## vacuum-separated HfO2 (100) slab containing 6 cation layers and constructed from the monoclinic structure (space group P21/c), 2 added O (peroxo) per side per 27 Å² cell
PBEsol on r²SCAN+rVV10 geometries results
remark: not checked against measurements
surface energy per unit area (mean of both faces, relative to the crystal and free O2 at 0 K): 2.0 J/m^2
energy measured from the monoclinic (P21/c) bulk and a reservoir of free O2 at 0 K: 571.9 meV per cation
chemisorption energy per O from O2 as a peroxo species on the bare film (negative when favoured): 0.175 eV
absolute vacuum-level difference between the two surfaces: 0.01 eV